Simulation summary

Formula & Symmetry & Theory & Bulk modulus B0 [GPa] \\
\hline
BiVO5P & #2 & r2SCAN+U & 80 \\